DFT results

| formula | space group | system | theory | remark | formation energy [eV] |
|---|---|---|---|---|---|
| SbTeCl | P3m1 | point defect V_Cl×, 27-site supercell, all Δμ = 0 relative to the elemental phases | rVV10 | - | 2.29 |
| ZrCo5 | F-43m | point defect Co_Zr×, in the cobalt-rich limit, using a cell of 24 atoms | GGA-PBEsol | - | 1.60 |
| Fe5Pt2Ni | Pbam | point defect V_Ni×, 32-site supercell, all Δμ = 0 relative to the elemental phases | r²SCAN | - | 1.66 |
| CdZnTe2 | P3m1 | point defect Zn_Cd×, 36-site supercell, all Δμ = 0 relative to the elemental phases | AM05 | doubtful: it includes the strain energy of another functional's geometry | 0.03 |